The (001) surface of CoGe (space group Pnma) (6.0 Å film) was studied in HISS (remark: doubtful: it includes the strain energy of another functional's geometry), where its surface energy equals 2.09 J/m2.
a (010)-oriented Sn₂Au₃Pd₂ surface (space group C2/m) (8.7-Å-thick slab) was studied in DFT (PBEsol), where its surface energy equals 1.13 J/m2.
Within r2SCAN meta-GGA, a (110)-oriented K₃BAs₂ surface (space group C2/c) (19.0-Å-thick slab) is found to have a surface energy of 0.26 J/m2.
a (110)-oriented AgAuScY surface (space group F-43m) (4.9-Å-thick slab) was studied in r2SCAN meta-GGA, where its surface energy equals 1.07 J/m2.
Within DFT (PBEsol), a (11-20)-oriented LuLiTe₂ surface (space group P-3m1) (8.4-Å-thick slab) is found to have a surface energy of 0.61 J/m2.
Within HSE06 hybrid DFT, a (100)-oriented PdZr₂H₂ surface (space group I4/mmm) (4.7-Å-thick slab) (remark: doubtful: it includes the strain energy of another functional's geometry) is found to have a surface energy of 1.75 J/m2.
Within HSE06 hybrid DFT, the (110) surface of Pt3Cu2 (space group P4/m) (17.2 Å film) (remark: doubtful: it includes the strain energy of another functional's geometry) is found to have a surface energy of 1.92 J/m2.
a (0001)-oriented CeCs₂Cl₆ surface (space group P-3m1) (12.0-Å-thick slab) was studied in MACE-MPA-0+D3(BJ) (machine-learned potential), where its surface energy equals 0.16 J/m2.